Computed values

Within HSE06 hybrid DFT, a cobalt-on-titanium substitution in tetragonal SrTiO<sub>3</sub> (space group I4/mcm) (charge 0, spin 1/2, about C1 symmetry, nucleus: O with 1 Co at 1.82 Å, 1 Ti at 2.16 Å and 4 Sr at 2.67 to 2.74 Å, 1.82 Å from the atom with the most spin) (remark: some of the distortion may be the host's own) is found to have a ¹⁷O principal hyperfine coupling constant (smallest in magnitude) of 0.20 MHz, a principal component of A(¹⁷O) with the second-largest magnitude of 19.4 MHz, a ¹⁷O A-tensor eigenvalue of largest magnitude of -40.6 MHz and a core contribution to the ¹⁷O Fermi contact term of 4.89 MHz.
A beryllium-on-boron substitution in h-BN (at the measured lattice, charge 0, spin 1/2, about C2v symmetry, nucleus: N with 3 B at 1.44 to 1.45 Å, 4.24 Å from the atom with the most spin) was studied in PBEsol on HSE06 geometries, where its ¹⁴N Fermi contact hyperfine constant equals 1.30 MHz, its nitrogen-14 anisotropic hyperfine parameter (A∥ − a)/2 equals 2.78 MHz, its ¹⁴N NQCC equals 0.59 MHz and its Voronoi spin population of the atom equals 0.054 electrons.
Within r2SCAN with HSE06 band edges, Li on Al's site in YAl3N4 (space group Cm) (an ordered alloy, on the 2a site with 4 N neighbours at a mean 1.95 Å) (remark: a further charge may be stable) is found to have a highest stable charge state of 0.00 e and a q<sub>min</sub> (lowest stable charge state) of -2 e.
AlH2(hfac) adsorbed on Al/Cu-terminated η2-CuAl(001) (axes b < c < a) (hfac: hexafluoroacetylacetonate) was studied in detailed balance with unit sticking on RPBE//rev-vdW-DF2 (remark: the same calculation in rev-vdW-DF2 missed its lab check on binding energies), where its log10 of the rate constant for desorption in s⁻¹ at 200 °C equals 2.4, its log10 of the rate constant for desorption in s⁻¹ at 300 °C equals 5.4 and its log10 of the rate constant for desorption in s⁻¹ at 400 °C equals 7.4.
Within r2SCAN+rVV10//rev-vdW-DF2, the reaction Co(CO)<sub>4</sub>* → Co(CO)<sub>3</sub>* + CO* on Al/Co-terminated CoAl(110) precovered with 4.4 H per nm² (surface cell area 0.91 nm²) (remark: the same calculation in rev-vdW-DF2 missed its lab check on clean surfaces' barriers; the slab's lower magnetic state isn't used) is found to have an E<sub>TS</sub> relative to the gas-phase reactant of -3.89 eV.
A surface O atom (bonded to 2 Al, and to B of the adsorbate; 0.1 Å below the adsorbate-free surface's top heavy atom; one of 3 alike) beside the adsorbed product of the step O-H* + (O)2BCl* → (O)3B* + HCl (earlier: BCl3 binds at O-H and loses Cl as HCl, then the grafted group loses Cl as HCl to another O-H) on hydroxyl-terminated α-Al<sub>2</sub>O<sub>3</sub>(0001) at a bridging OH coverage of 15.3 nm⁻² (adsorption density 0.73 nm⁻²) was studied in HSE06 ΔSCF on r2SCAN+rVV10 geometries (remark: its lab check passed, but had no case like this; the product may have lower forms), where its O 1s binding energy (referenced to the vacuum level of the adsorbate-free surface, calibrated to one measured line) equals 535.13 eV and its ΔBE(O 1s) vs. the substrate peak equals 0.97 eV.
Within HISS, interstitial O near the interface of amorphous Al2O3 on amorphous SiO2 (2.0 Å into the amorphous Al2O3 from interface 1, bonded to 3 Al at charge +2, bonded to 4 Al at charge -2, Fermi level at the VBM of amorphous Al2O3, against O2 molecules) (remark: one site in one model; includes a wider rearrangement of the stack; not converged with the cell's size; an unsure charge correction; not checked against measurements) is found to have a defect formation energy in charge state -2 of 4.60 eV.
Within LAK on r2SCAN geometries, a Zn atom (bonded to 4 O; 2.76 Å from the defect) at an O vacancy (charge +2; the missing O was bonded to 4 Zn; nearest metals Zn at 2.0 Å, Zn at 2.4 Å, Zn at 2.8 Å, Zn at 2.8 Å and Zn at 3.1 Å) in non-crystalline In-Zn oxide of metal composition In:Zn = 1:2 (remark: such values missed their lab check; a learned potential made the glass; includes a lasting rearrangement of the glass) is found to have a nuclear quadrupole coupling constant C_Q of ⁶⁷Zn of 25.3 MHz.
An O atom (bonded to 2 Ga and 1 Zn; 3.60 Å from the defect) at interstitial H (charge -1; as a hydroxyl; nearest metals Zn at 2.5 Å, Zn at 2.5 Å, In at 2.7 Å, Ga at 2.7 Å and Zn at 3.2 Å) in In-Ga-Zn oxide (amorphous, 2:1:3 metal atomic ratio) was studied in r2SCAN meta-GGA (remark: such values missed their lab check; a learned potential made the glass; it may ionize in a larger cell; metals trap two of the electrons, and in HSE06 such forms are almost never as stable as charge +1), where its ¹⁷O quadrupole coupling C_Q (eQV_zz/h) equals 5.73 MHz and its asymmetry parameter η of the electric field gradient tensor equals 0.39.
An O atom (bonded to 1 In and 2 Ga; 2.41 Å from the defect) at an O vacancy holding one H (charge -1; as H on metal; the missing O was bonded to 1 In and 2 Ga; nearest metals In at 1.5 Å, Ga at 2.1 Å, Ga at 2.1 Å, In at 3.2 Å and Ga at 3.4 Å) in non-crystalline In-Ga oxide of metal composition In:Ga = 2:1 was studied in r2SCAN meta-GGA (remark: not checked against measurements; a learned potential made the glass; the structure isn't a minimum in HSE06; it may ionize in a larger cell; metals trap two of the electrons, and in HSE06 such forms are almost never as stable as charge +1; without the cell's charged background, about 0.2 eV higher per unit of positive charge; with the core hole its sign may differ), where its O 1s binding energy shift in the initial-state approximation, relative to the O mean in the pristine film equals -0.02 eV and its O 1s BE shift (initial state only, same atom, defective minus pristine) equals -0.28 eV.
Within HSE06 ΔSCF on r2SCAN+rVV10 geometries, a C atom (bonded to 3 H and Al) of intact adsorbed AlMe2(OiPr) on adsorbate-free β-Si<sub>3</sub>N<sub>4</sub>(0001) (adsorption density 0.67 nm⁻²) (remark: its lab check passed, but had no case like this; the surface is metastable, as it has a lower form; at best metastable, as a reacted form is lower) is found to have a C 1s binding energy (referenced to the vacuum level of the adsorbate-free surface, calibrated to one measured line) of 290.33 eV.
Within r2SCAN-D4//ωB97X-D3(BJ), the gas-phase dissociation SeCl(NHtBu) → SeCl + NHtBu (remark: not checked against measurements) is found to have a bond dissociation energy D_0 of 2.42 eV.